Computed values

With r2SCAN+rVV10, we obtain for NaMgPSO₃·9H₂O (space group #4) an average Bader volume of Na of 8.8 Å³, an average Bader volume of Mg of 4.6 Å³, an average Bader volume of H of 1.8 Å³, an average Bader volume of P of 4.3 Å³, an average Bader volume of O of 17.9 Å³ and an average Bader volume of S of 32.2 Å³. Calculations on lanthanum rhodium iridium germanide (La₂RhIrGe₂) (space group #26) with r²SCAN yield an average Bader volume of La of 20.9 Å³, an average Bader volume of Rh of 21.6 Å³, an average Bader volume of Ir of 24.1 Å³ and an average Bader volume of Ge of 18.5 Å³. With r²SCAN, we obtain for zirconium zinc nitride (Zr₂ZnN) (space group #63) an average Bader volume of Zr of 14.9 Å³, an average Bader volume of Zn of 20.4 Å³ and an average Bader volume of N of 12.2 Å³. Calculations on Y6BiSb2Te3 (space group C2/m) with r2SCAN+rVV10 yield an average Bader volume of Y of 17.1 Å³, an average Bader volume of Bi of 43.0 Å³, an average Bader volume of Sb of 41.9 Å³ and an average Bader volume of Te of 41.8 Å³. With r²SCAN, we obtain for intermetallic Ca₃Y (space group #187) an average Bader volume of Ca of 30.4 Å³ and an average Bader volume of Y of 62.1 Å³. Calculations on SrBiMn2O6 (space group Cm) with r2SCAN+U yield an average Bader volume of Sr of 15.2 Å³, an average Bader volume of Bi of 17.4 Å³, an average Bader volume of Mn of 7.0 Å³ and an average Bader volume of O of 11.8 Å³. With r²SCAN, we obtain for V5Ru2Ir (space group I4/mmm) an average Bader volume of V of 10.0 Å³, an average Bader volume of Ru of 17.8 Å³ and an average Bader volume of Ir of 21.3 Å³. Calculations on intermetallic GdMgZn₂ (space group #225) with r²SCAN yield an average Bader volume of Gd of 19.1 Å³, an average Bader volume of Mg of 6.9 Å³ and an average Bader volume of Zn of 26.8 Å³.